Computed values

Task: estimate the r²SCAN result for an In atom (bonded to 6 O; 2.52 Å from the defect) at an O vacancy holding two H (charge +2; as one H on metal and a hydroxyl; the missing O was bonded to 3 In and 1 Zn; nearest metals Zn at 1.7 Å, In at 2.2 Å, In at 2.3 Å, In at 2.5 Å and Zn at 3.0 Å) in InGaZnO4 in the amorphous state (remark: such values missed their lab check, which had only other elements; a learned potential made the glass).
Answer: ¹¹⁵In quadrupole coupling C_Q (eQV_zz/h) -216 MHz and quadrupolar asymmetry parameter η_Q 0.57

Q: What does r²SCAN give for an In atom (bonded to 6 O; 3.69 Å from the defect) at interstitial H (charge +1; as a hydroxyl; nearest metals In at 2.7 Å, In at 2.8 Å, In at 2.8 Å, Ga at 3.0 Å and In at 3.2 Å) in a-InGaO (In:Ga = 3:1) (remark: such values missed their lab check, which had only other elements; a learned potential made the glass; includes a lasting rearrangement of the glass)?
A: The ¹¹⁵In quadrupole coupling C_Q (eQV_zz/h) is 147 MHz and the quadrupolar asymmetry parameter η_Q is 0.77.

Q: What does LAK on r2SCAN geometries give for an In atom (bonded to 6 O; 3.93 Å from the defect) at an O vacancy (charge 0; the missing O was bonded to 2 In and 2 Zn; nearest metals Zn at 1.6 Å, In at 1.9 Å, In at 2.2 Å, Zn at 2.4 Å and In at 3.5 Å) in non-crystalline In–Ga–Zn oxide with [In]:[Ga]:[Zn] = 2:1:1 (remark: such values missed their lab check, which had only other elements; a learned potential made the glass)?
A: The ¹¹⁵In quadrupole coupling C_Q (eQV_zz/h) is 169 MHz.

Task: estimate the LAK on r2SCAN geometries result for an In atom (neighbours O at 2.00, 2.05, 2.07 and 2.11 Å; nearest metal In at 3.16 Å; 2.55 Å from the defect) at interstitial H (charge +1; as a hydroxyl; nearest metals In at 2.6 Å, In at 2.7 Å, Ga at 2.8 Å, In at 2.8 Å and Ga at 2.9 Å) in amorphous In-Ga oxide (In:Ga = 1:1) (remark: such values missed their lab check, which had only other elements; a learned potential made the glass).
Answer: ¹¹⁵In quadrupole coupling C_Q (eQV_zz/h) 297 MHz and quadrupolar asymmetry parameter η_Q 0.45

Q: What does r²SCAN give for an In atom (bonded to 5 O; 3.23 Å from the defect) at interstitial H (charge -1; as a hydroxyl; nearest metals Zn at 2.4 Å, Ga at 2.5 Å, Zn at 2.6 Å, In at 2.8 Å and In at 3.0 Å) in non-crystalline In–Ga–Zn oxide with [In]:[Ga]:[Zn] = 5:1:6 (remark: such values missed their lab check, which had only other elements; a learned potential made the glass; it may ionize in a larger cell; metals trap two of the electrons, and in HSE06 such forms are almost never as stable as charge +1)?
A: The ¹¹⁵In quadrupole coupling C_Q (eQV_zz/h) is -135 MHz and the quadrupolar asymmetry parameter η_Q is 0.46.

Q: What does HSE06 on r2SCAN geometries give for an In atom (bonded to 5 O; 3.02 Å from the defect) at an O vacancy holding one H (charge -1; as H on metal; the missing O was bonded to 2 In, 1 Ga and 1 Zn; nearest metals Ga at 1.8 Å, In at 1.9 Å, Zn at 2.6 Å, In at 3.0 Å and Ga at 3.6 Å) in non-crystalline In–Ga–Zn oxide with [In]:[Ga]:[Zn] = 1:3:2 (remark: such values missed their lab check, which had only other elements; a learned potential made the glass; it may ionize in a larger cell; metals trap two of the electrons, and in HSE06 such forms are almost never as stable as charge +1)?
A: The ¹¹⁵In quadrupole coupling C_Q (eQV_zz/h) is -414 MHz.

Task: estimate the r²SCAN result for an In atom (bonded to 6 O at 2.12 to 2.40 Å) in amorphous In-Zn oxide (In:Zn = 1:3) (defect-free, quenched sample 1) (remark: such values missed their lab check, which had only other elements; a learned potential made the glass).
Answer: ¹¹⁵In quadrupole coupling C_Q (eQV_zz/h) -227 MHz and quadrupolar asymmetry parameter η_Q 0.42

Q: What does HSE06 on r2SCAN geometries give for an In atom (bonded to 5 O; 3.40 Å from the defect) at interstitial H (charge -1; as H on metal; nearest metals In at 1.8 Å, Ga at 1.9 Å, Zn at 3.3 Å, In at 3.4 Å and In at 3.4 Å) in non-crystalline In–Ga–Zn oxide with [In]:[Ga]:[Zn] = 2:2:1 (remark: such values missed their lab check, which had only other elements; a learned potential made the glass; usually not the lowest form at this charge; includes a lasting rearrangement of the glass)?
A: The ¹¹⁵In quadrupole coupling C_Q (eQV_zz/h) is -100 MHz.

Task: estimate the LAK on r2SCAN geometries result for an In atom (bonded to 5 O at 2.05 to 2.21 Å) in amorphous In2O3 (defect-free, quenched sample 1) (remark: such values missed their lab check, which had only other elements; a learned potential made the glass; the sign means little, as η is near 1).
Answer: ¹¹⁵In quadrupole coupling C_Q (eQV_zz/h) 156 MHz

Task: estimate the r²SCAN result for an In atom (bonded to 6 O; 2.55 Å from the defect) at an O vacancy holding two H (charge +2; as one H on metal and a hydroxyl; the missing O was bonded to 3 In; nearest metals In at 1.8 Å, In at 2.5 Å, In at 2.7 Å, Zn at 3.3 Å and In at 3.5 Å) in non-crystalline In–Ga–Zn oxide with [In]:[Ga]:[Zn] = 3:1:1 (remark: such values missed their lab check, which had only other elements; a learned potential made the glass).
Answer: ¹¹⁵In quadrupole coupling C_Q (eQV_zz/h) 95 MHz and quadrupolar asymmetry parameter η_Q 0.74

Q: What does LAK on r2SCAN geometries give for an In atom (bonded to 5 O; 2.96 Å from the defect) at an O vacancy (charge 0; the missing O was bonded to 1 Ga and 2 Zn; nearest metals Ga at 1.6 Å, Zn at 1.7 Å, Zn at 1.8 Å, In at 3.0 Å and Ga at 3.4 Å) in non-crystalline In–Ga–Zn oxide with [In]:[Ga]:[Zn] = 5:1:3 (remark: such values missed their lab check, which had only other elements; a learned potential made the glass)?
A: The ¹¹⁵In quadrupole coupling C_Q (eQV_zz/h) is 299 MHz.

Q: What does r²SCAN give for an In atom (bonded to 4 O and 1 H; to 4 O without the defect; 1.86 Å from the defect) at interstitial H (charge -1; as H on metal; nearest metals Zn at 1.6 Å, In at 1.9 Å, Zn at 2.7 Å, Zn at 2.8 Å and Zn at 2.8 Å) in amorphous In-Zn oxide (In:Zn = 1:2) (remark: such values missed their lab check, which had only other elements; a learned potential made the glass; the structure isn't a minimum in HSE06; usually not the lowest form at this charge; the sign means little, as η is near 1)?
A: The ¹¹⁵In quadrupole coupling C_Q (eQV_zz/h) is 305 MHz and the quadrupolar asymmetry parameter η_Q is 0.92.